SevenNet-0 (machine-learned potential) run on LaZrPd2Sb2 (P-3m1) finished: lowest optical phonon at the zone centre (negative if imaginary) = 51.17 cm⁻¹
r2SCAN run on HfCa6Se2S6 (Fm-3m, No. 225) finished: volume = 25.0 Å³ per atom
r2SCAN run on ScZrTi2As2 (I4mm), on the lattice of ScZrTi2Sb2 finished: mean distance to the nearest neighbour = 2.852 Å, mean distance from the As site to its 9 nearest neighbours = 2.892 Å
r2SCAN+D3(BJ) run on Al3AgP2Se2 (P-4m2, No. 115) (remark: doubtful: it includes the strain energy of another functional's geometry) finished: energy of formation = -0.70 eV per atom
r2SCAN+rVV10 run on AlCu2Ni2 (I4/mmm, No. 139), (001)-plane biaxial strain: +1% finished: density of states within about 0.2 eV of the Fermi level = 0.432 states/eV per atom, energy relative to the unstrained cell = 0.756 meV/atom, mean in-plane stress, positive in tension = 1.067 GPa
HSE06 run on TiNb5CN5 (P3m1, No. 156) (remark: doubtful: it includes the strain energy of another functional's geometry) finished: energy of formation = -1.15 eV per atom
PBEsol run on PbCa2Se3 (P-3m1, No. 164) finished: bulk modulus = 52 GPa
r2SCAN run on BaSrMg2 (P4/mmm) finished: lowest optical phonon at the zone centre (negative if imaginary) = 35.17 cm⁻¹
HSE06 run on antifluorite dilithium telluride finished: lowest optical phonon at the zone centre (negative if imaginary) = 252.1 cm⁻¹
HSE06 run on Zn2Mg2SeTe3 (Cm, No. 8) finished: computed band gap = 2.23 eV
PET-OMAD-S (machine-learned potential) run on Al5PAs4 (I-4, No. 82) finished: bulk modulus = 70 GPa
r2SCAN run on Ti4SiC2As (P-6m2, No. 187) finished: energy of formation = -0.96 eV per atom
r2SCAN run on Be2Zn3Se4Te (Imm2) finished: energy of formation = -0.77 eV per atom
rVV10 run on germanium disulphide (P21/c, No. 14) finished: energy of formation = -0.42 eV per atom [lab value: GeS2 (phase not stated): formation enthalpy -125.4 kJ/mol, or -0.4332 eV/atom (298 K)]
HSE06 run on magnesium germanium diarsenide (Pna21, No. 33) finished: volume = 24.8 Å³ per atom
rev-vdW-DF2 run on PdFe4Nb (F-43m, No. 216) finished: volume = 12.5 Å³ per atom
PBEsol run on CdHg3S3Se (R3m) finished: bulk modulus = 58 GPa
PET-OMAD-S (machine-learned potential) run on In5As2Sb3 (I-4m2, No. 119) finished: energy of formation = -0.11 eV per atom
r2SCAN run on ZnMg3O4 (P-6m2, No. 187), under 6 GPa pressure finished: lattice constant a = 3.432 Å, lattice constant c = 8.339 Å, density = 3.949 g/cm³, mean distance to the nearest neighbour = 1.981 Å, shortest distance from Mg to its first shell of neighbours = 1.981 Å, longest distance from Mg to its first shell of neighbours = 2.088 Å
optB88-vdW run on RhMn2B2 (Cmmm, No. 65) finished: net moment = 1.10 μB per atom
PET-MAD-S 1.6 (machine-learned potential) run on HfPt2Au (I4/mmm), -0.5% biaxial strain in the (001) plane (remark: without LO-TO splitting) finished: top optical phonon = 144 cm⁻¹
DSH run on potassium metatantalate (Cmmm, No. 65) finished: computed band gap = 4.74 eV [lab value: KTaO3 (Pm-3m): band gap 3.6 eV (n-type)]
PBEsol run on Sn2CdPbSe4 (Pmmm, No. 47) finished: shear modulus (Hill average) = 26.88 GPa, Young's modulus (Hill average) = 69.83 GPa, Poisson's ratio (Hill average) = 0.299, longitudinal speed of sound in a polycrystal = 3.654 km/s, transverse speed of sound in a polycrystal = 1.956 km/s, elastic Debye temperature = 220.1 K
r2SCAN+rVV10 run on CoCrNb (Imma, No. 74), under 12 GPa pressure finished: density of states within about 0.2 eV of the Fermi level = 1.181 states/eV per atom